Calculated properties

Formula	Space group	Theory	Result
Cu₅Zn₄Al	P4/mmm	r2SCAN meta-GGA	nearest-neighbour bond length d(Cu–Zn) 2.52 Å; nearest-neighbour bond length d(Cu–Al) 2.54 Å
vanadium pentoxide	Cmcm	r2SCAN+rVV10 shifted to the HSE06 gap	direct optical absorption onset E_onset at 1 μm⁻¹ 4.08 eV; calculated optical absorption onset relative to E_g 0.38 eV; direct optical absorption onset E_onset at 10 μm⁻¹ 4.13 eV; direct optical absorption coefficient α at λ = 589 nm 0.00 per μm; ideal solar cell efficiency for a 0.5 μm thick absorber with direct absorption only 0.0 %
C2H8Cl5Hg2N	P21/c	r2SCAN+rVV10 shifted to the HSE06 gap	n at 589 nm along the indicatrix axis 6° from the crystallographic c axis 1.80; refractive index along the b axis at 589 nm 1.81; RI at 589 nm (almost normal to the bc plane) 1.92
Na₄Al₃Ge₃O₁₂I	P4̄3n	r2SCAN meta-GGA	absolute value of eQV_zz/h at the aluminum nucleus 0.065 MHz; frequency of the uppermost Al NQR line 0.019 MHz; EFG tensor eigenvalue V_zz for Ge 0.67 ×10²¹ V/m²; EFG asymmetry (Ge) 0.00; absolute value of eQV_zz/h at the germanium nucleus 3.19 MHz; frequency of the uppermost Ge NQR line 0.532 MHz